V5W4 in P-3m1; HISS; calculated energy gap 0.00 eV
NiCo2Ga3 in P4/mmm; AM05; calculated energy gap 0.00 eV
inverse perovskite La3SnN; BLYP; calculated energy gap 0.00 eV
CaTiCu2 in P4/mmm; MS2; calculated energy gap 0.00 eV
Ag3SbTe3 in R3c; HISS+SOC; calculated energy gap 1.32 eV
ZrTiSe4 in P2/m; DFT-LDA; calculated energy gap 0.00 eV
CaMnRhP2 in I-4m2; GGA-PBEsol; calculated energy gap 0.00 eV
Cs2Li2SeTe in P4mm; HSE; calculated energy gap 3.11 eV